DFT results

With PBEsol, we obtain for VMo2 [P-3m1] a formation energy of -0.12 eV/atom. With PET-OMAD-S (machine-learned potential), we obtain for ordered ReAl0.5Ga0.5Si [P21/m] (superlattice with 2/2 periodicity) a formation energy of -0.44 eV/atom. With mBEEF, we obtain for chalcopyrite ZnSnAs2 [I-42d] (remark: doubtful: it includes the strain energy of another functional's geometry) a formation energy of -0.23 eV/atom. As measured, it has a formation enthalpy of -58.6 kJ/mol. With r2SCAN, we obtain for Ba2Sr2AgAuO4F2 [C2/m] (4 + 4 superlattice) a formation energy of -2.52 eV/atom. Calculations on Fe4MnCoPt4Ni2 [P4mm] (superlattice with 2/2 periodicity) with PBEsol yield a formation energy of -0.09 eV/atom. With MACE-MPA-0+D3(BJ) (machine-learned potential), we obtain for a sheet of ZnSnO3 a formation energy of -1.55 eV/atom. With HSE06, we obtain for Pb2CdSnS4 [P2/m] (remark: doubtful: it includes the strain energy of another functional's geometry) a formation energy of -0.49 eV/atom. Calculations on ReAlSi [P4/nmm] with r2SCAN yield a formation energy of -0.53 eV/atom.